Calculated properties

formula  symmetry  case  theory  remark  result
ZrSnSTe3  -  sheet  LDA  -  formation energy from the elements -0.52 eV/atom
TaMo2SnSe8  No. 187  -  PBE+D3(BJ)  -  mean density of states in a window of roughly ±0.4 eV centred on EF 0.371 states/eV per atom
2H-WSSe  P63mc  sheet, 2 layers  PBE  doubtful  CBM depth below vacuum 3.33 eV
L10 AuCu  P4/mmm  (110) surface, 16.0 Å film  r2SCAN  -  work function φ 4.90 eV